Within r2SCAN on HSE06 geometries, a mercury atom occupying a gallium lattice site (Hg_Ga) in wurtzite gallium(III) nitride (charge 0, spin 1/2, about Cs symmetry, nucleus: Hg with 4 N at 2.17 to 2.32 Å, part of the defect, 2.32 Å from the atom with the most spin) (remark: the isotropic part lacks core polarization) is found to have a Fermi contact hyperfine coupling of ¹⁹⁹Hg of -882 MHz and an anisotropic ¹⁹⁹Hg hyperfine constant b (A∥ = a + 2b) of 87.5 MHz.